Ba4Ag8SnBiAs6 (I-42m)
functional: PET-MAD-S 1.6 (machine-learned potential)
E_form: -0.54 eV atom⁻¹

CoNi2Cu2 (P-3m1)
functional: PET-OMat-S (machine-learned potential)
E_form: 0.01 eV atom⁻¹

GaBi2 (I4/mmm)
functional: PBEsol
E_form: 0.08 eV atom⁻¹

Y2IrSi2, (100) film, about 13 Å thick (on the ordered crystal's own axes), with La for the outermost Y
functional: HISS+SOC
vacuum work function: 2.91 eV

MgZr4Rh5(110) slab (P4/mmm), 9.2 Å film
functional: r²SCAN+rVV10
vacuum work function: 4.08 eV

Mg3Sc4Hf(110) slab (P4/mmm), 9.1 Å film
functional: optB88-vdW
density of electronic states g(E) within roughly 0.2 eV on either side of the Fermi level: 1.356 states/eV per atom

GeSiO4(001) slab (P21/c), 9.4 Å film
functional: SevenNet-l3i5+D3(BJ) (machine-learned potential)
surface energy: 1.95 J m-2

Pb4Sn4Se2SbTe5 (Cm), close pair
functional: PBEsol
pair association energy (negative favors association): -0.011 eV

SrPt2CuSi2 (P-3m1), (10-10) surface, 7.2 Å film
functional: HSEsol
remark: doubtful: it includes the strain energy of another functional's geometry
surface energy: 1.80 J m-2

Ta2CoIrGe2 (Cmm2)
functional: MACE-MPA-0 (machine-learned potential)
isotropic aggregate VS: 1.986 km s⁻¹
Debye temperature ΘD from the average sound velocity: 256.5 K

Li7AuN2 (Cmmm), Si substituting for N, 1 in 12
functional: PBEsol
remark: doubtful
total spin moment per cell: 0.363 μ_B
highest spin magnetic moment among all atomic sites: 0.032 μ_B

digallium pentatelluride (I4/m), Mn dopant on a Te site (MnTe) (4-fold site), 1 in 20
functional: r2SCAN
substitution energy E_sub: -0.45 eV

ScHf2N3(10-10) slab (P-3m1), 11.0 Å film
functional: SOGGA
vacuum work function: 4.07 eV

Au3Sn2Sb2(110) slab (C2/m), 4.0 Å film
functional: BLYP
theoretical bandgap energy: 0.00 eV

Hf2Mo4CN5 (C2), neutral N monovacancy (VN) (site 2 of 3), 36-atom cell, from the pure elements
functional: r2SCAN
defect formation energy: 2.87 eV

CsRbAg6Te4 (C2/m)
functional: MACE-MPA-0 (machine-learned potential)
E_form: -0.39 eV atom⁻¹